Computed values

We ran DFT (r2SCAN) on Mo substituting for Hg in Cu2HgSiS4 (Pmn21) (1 in 4) and found that its total spin magnetic moment of the cell is 2 μB and its maximum spin magnetic moment on a single atom is 1.307 μB.